Q: What does ωB97X-D3(BJ) give for gaseous ZrCpMe2⁺ (singlet, cation of: (cyclopentadienyl)dimethylzirconium)?
A: The q_Hirshfeld(Zr) is 0.90 e, the total Hirshfeld charge of the cyclopentadienyl group is 0.26 e and the Hirshfeld charge q(CH3) of each methyl ligand is -0.08 e.

Task: estimate the ωB97X-D3(BJ) result for gaseous ZrF4(py) (name: tetrafluoro(pyridine)zirconium).
Answer: q_Hirshfeld(Zr) 0.88 e, Hirshfeld atomic charge of each F -0.29 e and Hirshfeld charge on the pyridine ligand 0.27 e

Q: What does ωB97X-D3(BJ) give for gaseous Zr(GeH3)Cl3⁺ (doublet, cation of: trichloro(germyl)zirconium)?
A: The q_Hirshfeld(Zr) is 0.70 e, the Hirshfeld charge on the germyl ligand is 0.50 e, the Hirshfeld atomic charge of each Cl is -0.06 e, the Hirshfeld spin population ρ_spin(Zr) is 0.18, the Hirshfeld spin population on the germyl ligand is 0.74 and the unpaired spin population on each chlorine from Hirshfeld analysis is 0.02.

Task: estimate the ωB97X-D3(BJ) result for gaseous ZrCl3(OSiMe3) (name: trichloro(trimethylsiloxo)zirconium).
Answer: q_Hirshfeld(Zr) 0.70 e, Hirshfeld atomic charge of each Cl -0.20 e and Hirshfeld charge on the trimethylsiloxo ligand -0.11 e

Q: What does ωB97X-D3(BJ) give for gaseous ZrFCl (name: chlorofluorozirconium)?
A: The q_Hirshfeld(Zr) is 0.54 e, the q_Hirshfeld(F) is -0.29 e, the q_Hirshfeld(Cl) is -0.25 e, the Hirshfeld spin population ρ_spin(Zr) is 1.94, the Hirshfeld spin population ρ_spin(F) is 0.02 and the Hirshfeld spin population ρ_spin(Cl) is 0.04.

Q: What does ωB97X-D3(BJ) give for gaseous Zr(NH2)3(NMe2)⁺ (doublet, cation of: triamido(dimethylamido)zirconium)?
A: The q_Hirshfeld(Zr) is 0.86 e, the net Hirshfeld charge per NH₂ group is -0.09 e, the Hirshfeld charge on the NMe2 ligand is 0.41 e, the Hirshfeld spin population ρ_spin(Zr) is 0.01, the Hirshfeld spin population on each NH2 ligand is 0.03 and the NMe2 Hirshfeld spin population is 0.94.

Task: estimate the ωB97X-D3(BJ) result for gaseous ZrOI⁺ (singlet, cation of: iodooxozirconium).
Answer: q_Hirshfeld(Zr) 1.26 e, q_Hirshfeld(O) -0.33 e and q_Hirshfeld(I) 0.07 e

Task: estimate the ωB97X-D3(BJ) result for gaseous ZrCpH2⁺ (singlet, cation of: (cyclopentadienyl)dihydridozirconium).
Answer: q_Hirshfeld(Zr) 0.94 e, total Hirshfeld charge of the cyclopentadienyl group 0.33 e and Hirshfeld net atomic charge of each hydrogen atom bonded only to the central zirconium atom -0.13 e